Within rev-vdW-DF2, monoclinic SrGeNb<sub>2</sub>O<sub>8</sub> (C2/m, #12) (-1% (001) biaxial strain) is found to have an average volume per atom of 14.9 Å³ per atom. Within r²SCAN, MgScGaO4 (Imma) is found to have an average electron effective mass of 0.44 m_e. Within GGA-PBEsol, tetragonal ordered Sr<sub>0.5</sub>Ca<sub>0.5</sub>La<sub>2</sub>InN (I4/mmm, #139) (+2.4% [110] uniaxial strain) is found to have a calculated E<sub>gap</sub> of 0.00 eV. orthorhombic Ag<sub>2</sub>CdGeS<sub>2</sub>Se<sub>2</sub> (Fmm2, #42) (constrained to the Ag<sub>2</sub>CdSiS<sub>2</sub>Se<sub>2</sub> lattice) was studied in GGA-PBEsol (remark: doubtful: the gap is so narrow that the bands may be crossed or inverted), where its calculated minimum vertical band gap equals 0.107 eV. Within LDA, hexagonal ScNiSn (P6<sub>3</sub>mc, #186) is found to have a near-Fermi-level density of states (DOS, window half-width ≈ 0.2 eV) of 0.789 states/eV per atom. Within GGA-PBEsol, cubic V<sub>6</sub>PtGa (Pm-3, #200) is found to have a frequency of the lowest Γ-point optical mode (negative values denote imaginary frequencies) of 137.4 cm-1. Within HISS+SOC, orthorhombic CaYAgSe<sub>3</sub> (Cmcm, #63) is found to have a calculated E<sub>gap</sub> of 2.39 eV. Mn2Fe3 (Fmmm) was studied in PET-OMat-S (machine-learned potential), where its Hill shear modulus equals 73.57 GPa, its Young's modulus (Voigt–Reuss–Hill average) equals 189.9 GPa, its ν<sub>VRH</sub> equals 0.291, its v<sub>L</sub> (polycrystal) equals 5.529 km s⁻¹, its transverse acoustic velocity v<sub>T</sub> in polycrystalline form equals 3.004 km s⁻¹ and its Θ<sub>D</sub> (elastic) equals 444.6 K.